DFT results

We ran RPBE//r²SCAN+rVV10 on the reaction Ti(NMe2)4 → Ti(NMe2)3* + NMe2* (dissociative adsorption) on bare Si(100) with asymmetric dimers in a p(2×2) arrangement (1.18 nm² slab cell) (remark: not checked against measurements) and found that its adsorption energy prior to reaction, negative for binding is -0.75 eV, its E$_{rxn}$ (product vs. separated reactants) is -1.01 eV and its reaction energy relative to the separated reactants, product at the best site found is -1.13 eV.